First-principles data

When a rutile cell of 8 TiO2 formula units in which 2 Sc and 1 W occupy Ti sites (most stable configuration found, fully relaxed cell, orthorhombic Imm2, parent rutile axes with a ≤ b) is calculated with GGA-PBEsol (remark: not checked against measurements; undoped rutile TiO2 comes out much too soft; includes local shifts around the defects), the average a-axis polar displacement of titanium atoms is 0.016 Å, the mean Ti polar displacement ⟨u_b⟩ is 0.016 Å and the mean polar off-centring of titanium along the c axis is 0.000 Å.
We ran ωB97M-V/C-PCM//B3LYP-D4 with no outer waters on the aqueous equilibrium [Sc(H2O)7]³⁺ + H2PO4⁻ ⇌ [Sc(H2PO4)(H2O)5]²⁺ + 2 H2O (ligand, in any protonation state: phosphate) (remark: the same calculation in ωB97M-V/SMD missed its lab check) and found that its log stability constant (log₁₀ K) at 25 °C is 18.2.
We ran transition-state theory on optB88-vdW//r2SCAN+rVV10 on the reaction SiMe3(OMe) → C4H11OSi* + H* (by C-H scission, on the surface's metal atoms; SiMe3(OMe) = methoxytrimethylsilane) on bare TiN(100) (1.16 nm² cell, gas at 10 Pa) (remark: r2SCAN+rVV10 missed its lab check on sticking probabilities; with estimated vibrations) and found that its Arrhenius parameter E_a for the rate constant from the adsorbed state at 250 °C is 1.41 eV, its common logarithm of the forward reaction rate coefficient (per second, from the adsorbed state) at 250 °C is -1.1, its base-10 logarithm of the reverse rate coefficient in s⁻¹ at 250 °C is 2.4 and its log10 of the reaction probability per surface collision at 250 °C is -11.0.
We ran r2SCAN + a Boltzmann size-effect model on NiB in Cmcm, #63 (grain-boundary-free, perfectly rough surfaces (p = 0), orientationally averaged) (remark: not checked against measurements; its bulk resistivity comes from a calculation that missed its lab check) and found that its square-wire resistivity at 295 K and 5 nm linewidth is 32.5 uOhm cm, its square-wire resistivity at 295 K and 10 nm linewidth is 20.9 uOhm cm, its square-wire resistivity at 295 K and 20 nm linewidth is 15.1 uOhm cm and its square-wire resistivity at 295 K and 50 nm linewidth is 11.7 uOhm cm.
We ran r2SCAN+rVV10 on polar orthorhombic (Pca21) Hf0.25Zr0.75O2 with Ce on 3.12% of the cation sites (stress-free, one quasi-random Zr24Hf7CeO64 cell) (remark: not checked against measurements) and found that its mean optical dielectric constant is 5.05.
When the reaction O-H* + GaEt3 → O-GaEt2* + C2H6 (first ligand exchange) on hydroxylated wurtzite ZnO(0001), with 5.6 bridging OH per nm² (1.08 nm² cell) is calculated with HSE06-D3(BJ)//r2SCAN+rVV10 (remark: not checked against measurements; the polar slab has an unscreened field), the adsorption energy before reaction (negative if bound) is -1.85 eV, the reaction energy ΔE, separated reactants → separated products is -2.32 eV, the energy change from the separated reactants to the separated products, at the energetically preferred site found is -2.45 eV, the E(adsorbed products) − E(separated reactants), before desorption is -2.59 eV and the desorption energy of the gaseous product is 0.27 eV.
When Nb5N6 in P63/mcm (r2SCAN structure) is calculated with GGA-PBEsol, the ballistic conductance per unit area across the (0001) plane is 0.461 ×10¹⁵ S/m², the ballistic conductance per unit area across the (10-10) plane is 0.368 ×10¹⁵ S/m², the ballistic conductance per unit area across the (11-20) plane is 0.370 ×10¹⁵ S/m² and the ballistic conductance per unit area across the (10-11) plane is 0.405 ×10¹⁵ S/m².
When PdSn4 in Ccce, #68 (r2SCAN-relaxed structure, c < a < b) is calculated with PBEsol + Boltzmann transport with a constant mean free path (remark: not checked against measurements), the orbital MR (B ⊥ I, Bλ = 100 T nm, three-axis average) is 6.2 %, the orbital MR (B ⊥ I, Bλ = 1000 T nm, three-axis average) is 140 %, the orbital magnetoresistance with field parallel to current (average of three axes, B times mean free path = 100 T nm) is 2.6 % and the orbital magnetoresistance with field parallel to current (average of three axes, B times mean free path = 1000 T nm) is 33 %.
When bis(cyclopentadienyl)dimethylhafnium adsorbed on a full inhibitor layer of (dimethylamino)trimethylsilane (bound by SiMe3(NMe2) + H* → SiC3H9* + C2H7N; 2.5 per nm²) on a-HfO2 (6.7 OH/nm²) (1.19 nm² supercell) is calculated with transition-state theory on optB88-vdW//r2SCAN+rVV10 (remark: not checked against measurements; one patch of a glass that a learned potential made; with estimated vibrations), the E_a(molecular desorption, 250 °C) in the Arrhenius rate law is 0.90 eV, the log10(k_des/s⁻¹) for molecular desorption at 150 °C is 7.0, the log10(k_des/s⁻¹) for molecular desorption at 250 °C is 9.1 and the log10(k_des/s⁻¹) for molecular desorption at 350 °C is 10.5.
When gaseous Si2Cl6 (10 Pa in a N2 background of 100 Pa) is calculated with unimolecular rate theory on CCSD(T)//PBE0-D3(BJ) (remark: the same calculation in ωB97M-V missed its lab check on main-group rates), the log10 of the total first-order rate constant for one-step unimolecular decomposition, in s⁻¹, at 100 °C is -14.8, the log10 of the total first-order rate constant for one-step unimolecular decomposition, in s⁻¹, at 200 °C is -8.7, the log10 of the total first-order rate constant for one-step unimolecular decomposition, in s⁻¹, at 300 °C is -4.8, the log10 of the total first-order rate constant for one-step unimolecular decomposition, in s⁻¹, at 400 °C is -2.1 and the temperature needed for one-step unimolecular decomposition at a total rate of 0.01 s⁻¹ is 405 °C.
When Ta(NtBu)(NEt2)3 adsorbed on bare monoclinic ZrO2(-111) (adsorbed without dissociation, 0.56/nm²) is calculated with ωB97M-V//r2SCAN+rVV10 (remark: not checked against measurements; at best metastable, as a reacted form is lower in r2SCAN+rVV10), the E_ad (negative values indicate attraction to the surface) is -3.31 eV.
When an O atom (bonded to 2 Ga and 1 Zn; 3.67 Å from the defect) at an O vacancy holding one H (charge -1; as H on metal; the missing O was bonded to 2 Ga and 2 Zn; nearest metals Zn at 2.0 Å, Ga at 2.0 Å, Zn at 2.0 Å, Ga at 2.4 Å and Zn at 3.3 Å) in am-InGaZnO4 is calculated with r²SCAN (remark: such values missed their lab check; a learned potential made the glass; metals trap two of the electrons, and in HSE06 such forms are almost never as stable as charge +1), the ¹⁷O quadrupolar coupling constant C_Q is 4.60 MHz and the η_Q is 0.58.
When an inhibitor layer of butylamine (bound by BuNH2 → C4H10N* + ½ H2) on clean Ru(0001) surface (1.57 nm² supercell) is calculated with RPBE//r2SCAN+rVV10 (remark: r2SCAN+rVV10 missed its lab check on layers' densities and losses), the reaction energy per added molecule from 0 to 0.6 per nm² is 0.30 eV, the reaction energy per added molecule from 0.6 to 1.3 per nm² is 0.49 eV, the reaction energy per added molecule from 1.3 to 1.9 per nm² is 0.86 eV, the reaction energy per added molecule from 1.9 to 2.5 per nm² is 1.17 eV and the reaction energy per added molecule from 2.5 to 3.2 per nm² is 1.68 eV.
When the reaction SiMe3(NMe2) → SiMe3* + NMe2* (dissociative adsorption) on Ge(100)-p(2×2) with tilted dimers and no adsorbates (1.28 nm² surface cell) is calculated with r2SCAN+rVV10, the ZPE correction to the activation barrier, relative to the adsorbed state is -0.02 eV, the change in the transition-state energy on including ZPE, versus separated reactants is -0.02 eV, the zero-point vibrational energy (ZPVE) correction to the adsorption energy of the reactant before it reacts is 0.01 eV and the ZPE contribution to the overall reaction energy, from the separated reactants to the product is 0.00 eV.
We ran ωB97X-D3(BJ) on the transition state (TS) of SiCl(CH3)3(g) + cyclo[CH2SiH2CH2SiH2](g) → Si(CH3)3(CH2SiH2CH2SiH2Cl)(g) (singlet path; second reactant: a molecular model of a carbosilane ring of two Si; surface modeled: a low-k organosilicate) (remark: another of the model's groups binds in the highest saddle, which may lie too low) and found that its forming Si–Cl bond length is 2.85 Å and its Mayer bond order between the bond-forming Si and Cl atoms is 0.19.
When gaseous Zr(NMe2)(OH)3 (name: (dimethylamido)trihydroxozirconium) is calculated with ωB97X-D3(BJ), the zero-point energy is 3.229 eV.
When 4H-SiC (P63mc) with In on 2.08% of the C sites (1.0×10²¹ cm⁻³) (periodic array of neutral dopants, site beside 4 Si (hexagonal), at the undoped r2SCAN lattice, site symmetry 3m, no spin-orbit coupling) is calculated with TASK on r2SCAN geometries (remark: not checked against measurements; another form is close in energy, and other methods may prefer it), the magnetic moment per impurity atom is 1 Bohr magnetons, the site-projected magnetic moment of In is 0.27 Bohr magnetons and the moment carried by the atoms neighbouring indium is 0.19 Bohr magnetons.
When a (111) superlattice of rock-salt SrO and BaO (2 and 1 cation planes in turn, stress-free, space group P-3m1, pseudocubic axes a ≤ b ≤ c, single domain at 0 K and fixed strain) is calculated with r2SCAN+rVV10 with PBEsol's Born charges and ε∞ (remark: not checked against measurements), the secant permittivity along the layer normal between ±1 MV/cm is 23.2, the field-induced out-of-plane polarization at 1 MV/cm is 1.96 μC/cm2 and the stored energy density ∫E dP from 0 to 1 MV/cm normal to the layers is 0.99 J/cm³.
We ran ωB97M-V//ωB97X-D3(BJ) on the gas-phase dissociation Mo(O)EtCl⁻ (rearranged) → Mo(O)Et⁻ + Cl (remark: not checked against measurements; a ground state's spin is unsure) and found that its dissociation energy (T = 0 K) is 6.11 eV.
When a 4-atom Pt cluster on bare MgO(100) (unreacted with the surface) is calculated with GGA-PBEsol (remark: the same calculation in r2SCAN+rVV10 missed its lab check; the flat form isn't level), the energy of the heaped or upright form less the flat-lying form is -1.69 eV.
When the gas-phase dissociative electron attachment e⁻ + disilazane → NSi2H6 + H⁻ is calculated with ωB97M-V//ωB97X-D3(BJ) (remark: not checked against measurements), the thermodynamic energy threshold E_thr at 0 K is 3.90 eV.
When Mo substituting for Ge (Mo_Ge) in cristobalite-like GeSe2 in I-42d, #122 is calculated with DD-RSH-CAM, the 0–0 transition energy for hole capture starting from charge state -1 is 1.91 eV, the E_rel (h⁺ capture at q = -1) is 0.50 eV, the average phonon energy for hole capture in charge state -1 is 20 meV, the Huang–Rhys factor (lower bound) for hole capture in the -1 charge state is 25.0, the classical activation barrier to radiationless hole capture at a centre of charge -1 is 1.01 eV and the vertical emission energy for radiative hole capture by the -1 state is 1.41 eV.
We ran GGA-PBEsol on Hf on Mo's site at the 1/2⟨111⟩ 71° mixed dislocation in Mo in Im-3m (Burgers vector 1/2⟨111⟩, line along ⟨111⟩, glide plane (110), one defect per 8.1 Å of line) and found that its Hf nearest-neighbour distance in bulk is 2.76 Å and its Löwdin charge of Hf in the bulk is -0.17 e.
We ran PBEsol + defect scattering theory on a vacant Li site (Va_Li) in Al3Li in Pm-3m, #221 (remark: not checked against measurements) and found that its Δρ_0/c in the dilute limit is 0.288 μΩ cm per at.%.
We ran ωB97M-V//ωB97X-D3(BJ) on the gas-phase dissociation Hf(MeCp)⁺ → Hf + MeCp⁺ (remark: not checked against measurements; a ground state's spin is unsure; spin-contaminated; an atom's spin-orbit lowering may be too small) and found that its dissociation energy (T = 0 K) is 6.27 eV.
We ran r2SCAN+rVV10 with PBEsol's Born charges and ε∞ on TiO2 (rutile) ((111) film clamped to the lattice of IrO2, space group C2/m, the ideal rutile cell's axes a ≤ b, single domain at 0 K and fixed strain) (remark: this method missed its lab check; functionals disagree on whether it's polar; its symmetry isn't settled; undoped rutile TiO2 comes out much too soft) and found that its out-of-plane dielectric constant between fields of ±1 MV/cm is 208, its induced polarization along the film normal at E = 1 MV/cm is 18.37 μC/cm2 and its out-of-plane energy storage density at 1 MV/cm is 8.66 J/cm³.
We ran optB88-vdW on rev-vdW-DF2 geometries on an ordered monolayer of the carboxylic acid C5H10O2 (R-COOH → RCOO* + ½ H2, R = butyl) on bare Cu(111) surface (5.21 × 10¹⁴ molecules/cm², 2 per cell) (remark: this kind of calculation missed its lab check; such changes were mostly too negative; noisy by about 0.05 eV) and found that its ΔΦ is -0.99 eV.
When GaCl3/a-Al2O3 with 7.2 surface OH groups per nm² (adsorbed without dissociation, 0.90/nm²) is calculated with r2SCAN+rVV10 (remark: one small patch, and a learned potential made the glass; the surface is metastable, as it has a lower form; a bond of the surface opens), the Bader charge on the adsorbate (net, positive for electron loss) is -0.12 e and the adsorption-induced vacuum level shift is 0.89 eV.
We ran rev-vdW-DF2//r2SCAN+rVV10 on HCl(ads) on bare β-phase Si3N4(10-10) (adsorbed without dissociation, 0.76/nm²) (remark: not checked against measurements; at best metastable, as a reacted form is lower in r2SCAN+rVV10) and found that its E_ad (negative values indicate attraction to the surface) is -0.60 eV.
We ran ωB97X-D3(BJ) on gaseous Ni(CO)2(py)⁺ (doublet, cation of: dicarbonyl(pyridine)nickel) and found that its highest Hirshfeld spin density on any one CO ligand is 0.03 and its Hirshfeld spin population on the pyridine ligand is 0.04.
When an isolated pair of neutral P and Tl atoms (lowest electronic state found, classical scattering by the repulsive part of the potential, by centre-of-mass energy) is calculated with scalar-relativistic r2SCAN (remark: not checked against measurements), the momentum-transfer cross section at 100 eV is 4.22 Å², the momentum-transfer cross section at 300 eV is 2.63 Å², the momentum-transfer cross section at 1000 eV is 1.42 Å² and the momentum-transfer cross section at 3000 eV is 0.717 Å².
We ran optB88-vdW//rev-vdW-DF2 on the reaction Al(iPr-amd)I2* → Al(iPr-amd)I* + I* on Al-terminated θ-CuAl2(001) (iPr-amd: N,N'-diisopropylacetamidinate) (remark: this method puts whole depositions too far uphill) and found that its reaction energy at infinite separation of the adsorbed species is -0.43 eV.